First-principles data

Q: What does r²SCAN give for BaRh3B2 (P6/mmm)?
A: The absorption cross section per particle volume (C_abs/V) for a small sphere immersed in water, 400 to 700 nm is 16 μm²/μm³ and the absorption cross section per particle volume (C_abs/V) for a small sphere immersed in water, 700 to 1350 nm is 5.3 μm²/μm³.

Task: estimate the r²SCAN result for tetragonal lanthanum platinum gold antimonide (La₂Pt₃AuSb₄) (P4̄m2).
Answer: imaginary part of the dielectric constant due to interband transitions at 3 eV 12 and imaginary part of the dielectric constant due to interband transitions at 5 eV 7.3

Q: What does r²SCAN give for cubic rubidium potassium yttrium fluoride (Rb₂KYF₆) (Fm3̄m)?
A: The V_zz(Rb) is 0.00 ×10²¹ V/m², the V_zz(K) is 0.00 ×10²¹ V/m², the V_zz(Y) is 0.00 ×10²¹ V/m², the V_zz(F) is -0.78 ×10²¹ V/m² and the η_Q(F) is 0.00.

Task: estimate the r²SCAN result for CaLa2S4 (I-42d).
Answer: V_zz(Ca) 1.99 ×10²¹ V/m², η_Q(Ca) 0.00, magnitude of e²qQ/h at the Ca site 1.96 MHz, highest zero-field quadrupole resonance frequency of the Ca nuclei 0.421 MHz, V_zz(La) 7.64 ×10²¹ V/m² and η_Q(La) 0.16

Q: What does r²SCAN give for orthorhombic calcium aluminum sulfide (CaAl₄S₇) (Pmn2₁)?
A: The shortest Al–S distance is 2.23 Å and the shortest Ca–S distance is 2.75 Å.

Task: estimate the r²SCAN result for Ta4AlSiC2 (P-6m2).
Answer: reflectivity at 450 nm 42 %, reflectivity at 550 nm 51 %, reflectivity at 633 nm 60 % and reflectivity at 650 nm 59 %

Task: estimate the r2SCAN+rVV10 result for monoclinic C₇H₁₀N₆O₈ (C2/c).
Answer: density of states effective mass for electrons 6.2 m₀, conduction-band effective DOS at room temperature 3.9e+20 cm^-3, energy separation between the two lowest conduction bands 0.15 eV, hole effective mass 7.0 m₀, hole density-of-states effective mass 8.0 m₀ and N_V (300 K) 5.6e+20 cm^-3

Task: estimate the r²SCAN result for SmTb2YN4 (P2/m).
Answer: shortest Tb–N distance 2.46 Å, shortest Y–N distance 2.47 Å and shortest Sm–N distance 2.49 Å

Q: What does r2SCAN+rVV10 give for CsCu2PtCl8 (R-3)?
A: The saturation magnetic polarisation J_s is 0.040 T and the spin polarization P at the Fermi energy is -100 %.

Q: What does r²SCAN give for orthorhombic CaAgAuGa₂ intermetallic (Imm2)?
A: The density of states at the Fermi level with spin-orbit coupling is 0.47 per eV per atom.

Q: What does r2SCAN+U+rVV10 give for triclinic thallium chromium tin chloride (TlCrSn₂Cl₈) (P1̄)?
A: The magnetic moment per atom is 0.2 μ_B/atom.

Q: What does r²SCAN give for Zr6Rh5Cu (Immm)?
A: The average Bader volume of Zr is 13.8 Å3, the average Bader volume of Rh is 22.3 Å3 and the average Bader volume of Cu is 17.1 Å3.

Task: estimate the r²SCAN result for monoclinic calcium gallium germanide (CaGa₃Ge) (Cm).
Answer: V_zz(Ca) 1.69 ×10²¹ V/m², η_Q(Ca) 0.53, magnitude of e²qQ/h at the Ca site 1.67 MHz, highest zero-field quadrupole resonance frequency of the Ca nuclei 0.348 MHz, V_zz(Ge) 7.14 ×10²¹ V/m² and η_Q(Ge) 0.42

Q: What does r2SCAN+U shifted to the HSE06 gap give for monoclinic Ca₃Ni₂Si₄O₁₄ (C2/c)?
A: The refractive index at 589 nm nearly normal to the bc plane is 1.84, the refractive index along the b axis at 589 nm is 1.88 and the refractive index at 589 nm at 6° to the c axis is 1.97.

Q: What does r²SCAN give for La3Zn2Al (P-3m1)?
A: The reflectivity at 450 nm is 63 %, the reflectivity at 550 nm is 61 %, the reflectivity at 633 nm is 58 % and the reflectivity at 650 nm is 59 %.

Task: estimate the r2SCAN+U result for monoclinic silver nickel platinum oxide (Ag₂Ni₂PtO₆) (C2/m).
Answer: V/N 12 Å³ per atom